Calculated properties

| Formula | Space group | System | Method | Remark | Result | measured |
|---|---|---|---|---|---|---|
| ScVO4 | Cmcm | - | SevenNet-0+D3(BJ) (machine-learned potential) | - | G_Hill 40.69 GPa; Hill-averaged Young's modulus 104.7 GPa; VRH Poisson's ratio 0.287; vL (polycrystal) 6.356 km/s; vt (polycrystal) 3.475 km/s; elastic Debye temperature θD 489.0 K | - |
| Ba3Y4O9 | R-3 | - | PBEsol | - | elastic Debye temperature θD 386.4 K | - |
| L11 PtCu | - | under an applied pressure of 6 GPa | r2SCAN | - | volumetric change -2.548 % | - |
| V6CuAu | Pm-3 | - | LDA | doubtful | volume 12.9 Å3/atom | - |
| Ge3S5Se | Cm | (001) biaxial strain, ε∥ = +3%, ε⊥ = 0 | rVV10 | - | minimum optical phonon frequency ω_min at the Γ point (imaginary modes negative) 62.48 cm-1 | - |
| AlN | Fm-3m | under an applied pressure of 5 GPa | HSE06 | - | calculated band-gap energy 6.31 eV | AlN (P63mc) at ambient pressure: band gap = 6.0 eV (direct) |
| KAgAlF6 | C2 | - | HSE06 | - | minimum optical phonon frequency ω_min at the Γ point (imaginary modes negative) -33.40 cm-1 | - |
| half-Heusler HfIrAs | - | - | MACE-MPA-0 (machine-learned potential) | without LO-TO splitting | highest-frequency Γ mode without LO–TO splitting 165 cm-1 | - |